Computed values

Calculations on NaFeSb2O6 in No. 146 with r2SCAN meta-GGA (remark: not the ground state) yield a magnetic moment of 0.50 μ_B/atom.
With MS0, we obtain for Zr4ZnC2Bi in P-6m2 a near-Fermi-level density of states (DOS, window half-width ≈ 0.2 eV) of 0.548 states/eV per atom.
Calculations on TaMn2In in No. 123 (spins alternating (001) planes) with r2SCAN meta-GGA yield a calculated bandgap energy of 0.00 eV.
With r²SCAN+rVV10, we obtain for CaLa3Au2Si2 in No. 1 a calculated bandgap energy of 0.00 eV.